[rev-vdW-DF2] low-cristobalite SiO2(101) (single-silanol coverage: 4.9 nm⁻²), band of the Si-O stretch of OH bonded to Hf and Si (one mode per cell) at the reacting site before the step O-HfCl3* + H2O2 → O-HfCl2(OOH)* + HCl (earlier: HfCl4 binds at O-H and loses Cl as HCl), 1.6 nm² surface cell (remark: such values missed their lab check in r2SCAN+rVV10; less sure, as it couples to atoms that were held): harmonic vibrational frequency = 799 cm-1
[PBEsol at r2SCAN's lattice] α-Al2O3, Y_{Al}-O_{i}, charge 0, C1 symmetry, local vibrational mode: the 2nd highest of 2, mainly a stretch of Al-O (remark: its lab check passed, but had no case like this; may lie within the host's longitudinal optical band): harmonic frequency = 889 cm-1